| Compound | Space group | System | Method | Remark | Result | measured |
|---|---|---|---|---|---|---|
| Be$_{2}$Nb$_{3}$ | P4/mbm, no. 127 | Mn incorporated on the Nb sublattice (Mn$_{Nb}$) (12-fold site), sublattice concentration 1/18 | MACE-MPA-0 (machine-learned potential) | - | substitution energy 0.4 eV | - |
| Se8TeO3 | C2 | - | rev-vdW-DF2 | - | reflectance at 589 nm 44.12 %; refractive index at a wavelength of 589 nm 4.284; Im(ñ) at 589 nm 1.657; refractive index at a wavelength of 193 nm 1.541; Im(ñ) at 193 nm 1.331 | - |
| MgLa2Cu4Si3 | P-4m2 | - | BEEF-vdW | - | mean density of states in a window of roughly ±0.4 eV centred on E$_{F}$ 0.449 states/eV per atom | - |
| Ta$_{8}$W | I4/mmm, no. 139 | neutral N interstitial (N$_{i}$), 27-atom supercell, W-rich conditions | r²SCAN | - | energy of formation -2.9 eV | - |
| Y$_{3}$Rh$_{2}$Ag | P4/mmm, no. 123 | - | PBEsol+DMFT | - | max. long-lived d moment (PM state) 0.071 μ_B; largest unscreened (instantaneous) d-shell local moment 1.194 μ_B; quasiparticle mass enhancement 1/Z 1.059 | - |
| Al2SnWO8 | Cm | Sb substituting for Sn, 1 in 4 | r2SCAN+D3(BJ)-ATM | - | total spin moment per cell 0.999 μ_B; max. atomic spin moment m$_{s}$ 0.365 μ_B | - |
| cubic cesium sodium iron chloride | - | - | HISS | - | net spin moment 0.5 μB/atom | - |
| ordered Hf$_{0.25}$Zr$_{0.75}$S$_{2}$ | R$\bar{3}$m, no. 166 | two-dimensional (2D) nanosheet, 1-layer slab | rVV10 | doubtful: it includes the strain energy of another functional's geometry | enthalpy of formation -1.6 eV per atom | - |
| RuOsSe$_{4}$ | P2/m, no. 10 | - | HSE06 | - | theoretical width of the largest electronic gap close to E$_{F}$ 1.136 eV; theoretical E$_{gap}$ (HOMO-LUMO) 1.136 eV | - |
| SrMgGe | Pnma, no. 62 | Bi incorporated on the Ge sublattice (Bi$_{Ge}$), sublattice concentration 1/8 | r²SCAN | - | unit-cell parameter a 7.837 Å; lattice constant b 4.619 Å; c 8.810 Å; ⟨d$_{NN}$⟩ (dopant site, 9-fold coordination) 3.261 Å; lattice volume change on a per-atom basis 3.130 % | - |
| ordered Sn$_{0.75}$Ge$_{0.25}$O$_{2}$ | Immm, no. 71 | neutral Ge antisite on the Sn site (Ge$_{Sn}$) (site 1 of 2), supercell size: 24 atoms | PBEsol | - | theoretical width of the largest electronic gap close to E$_{F}$ 0.485 eV; theoretical E$_{gap}$ (HOMO-LUMO) 0.485 eV | - |
| (110) Ba$_{2}$LuWO$_{6}$ surface | Fm$\bar{3}$m, no. 225 | slab thickness = 11.7 Å | r²SCAN | - | electron work function 3.5 eV | - |
| (11$\bar{2}$0) CaLaPd$_{4}$Ge$_{2}$ surface | P$\bar{6}$m2, no. 187 | slab thickness = 4.3 Å | HSE06 | - | theoretical electronic band gap 0.0 eV | - |
| Co$_{5}$Ni$_{7}$B$_{4}$ | P1, no. 1 | - | HSE06 | - | theoretical electronic band gap 0.0 eV | - |
| SrAg2GeSi | I4mm | (100) surface, 8.7 Å film | HISS | doubtful: it includes the strain energy of another functional's geometry | E$_{surf}$ 1.0 J/m² | - |
| Ba$_{4}$Cu$_{3}$AuAs$_{4}$ | Imm2, no. 44 | - | r²SCAN | - | average volume per atom 26 A^3/atom | - |
| Fe2CoNi3 | P-3m1 | (10-10) surface, 8.5 Å film | r2SCAN-L | doubtful: it includes the strain energy of another functional's geometry | E$_{surf}$ 2.3 J/m² | - |
| arsenic(V) sulfide | C2/c, no. 15 | Se incorporated on the S sublattice (Se$_{S}$) (site 2 of 3), doped with 5% selenium | evGW0@r2SCAN | - | theoretical width of the largest electronic gap close to E$_{F}$ 2.380 eV; theoretical E$_{gap}$ (HOMO-LUMO) 2.380 eV | undoped As2S5 (amorphous): optical gap 2.2 eV (optical absorption edge) |
| (100) plutonium oxychloride surface | P4/nmm, no. 129 | slab thickness = 5.9 Å | PBEsol | - | net spin moment 1.7 μB/atom | - |
| Mg$_{3}$Te$_{2}$Se | Immm, no. 71 | - | PET-OMat-S (machine-learned potential) | - | Debye characteristic temperature from elastic data 306.2 K | - |
| Ti$_{6}$Pb$_{2}$O | P$\bar{3}$m1, no. 164 | - | MACE-MPA-0 (machine-learned potential) | - | average volume per atom 17 A^3/atom | - |
| ZrNb2C3 | Immm | neutral Zr vacancy, 30-atom cell, from the pure elements | HSE06 | doubtful: it includes the strain energy of another functional's geometry | energy of formation 6.5 eV | - |
| Ba$_{2}$La$_{2}$Zr$_{3}$TiN$_{10}$ | I4mm, no. 107 | - | WC | - | mean density of states in a window of roughly ±0.4 eV centred on E$_{F}$ 0.554 states/eV per atom | - |
| LaPTe | - | (010) slab, thickness ≈ 8 Å, indices referred to the ordered cell, Se substituted for the outermost Te | HISS+SOC | - | VBM depth below vacuum 4.4 eV | - |